DFT results

When BaMg2Sb2 in I4/mmm is calculated with GGA-PBEsol, the theoretical energy gap is 0.19 eV.
When ZrNbAlC in P-3m1 is calculated with HSE06, the theoretical energy gap is 0.00 eV.
When Zr2Ni2Sn in Cmmm (+1.5% biaxial strain in the (010) plane) is calculated with PBEsol+DMFT, the theoretical energy gap is 0.00 eV.
When Zr3S5Te in P3m1 is calculated with LDA, the theoretical energy gap is 0.00 eV.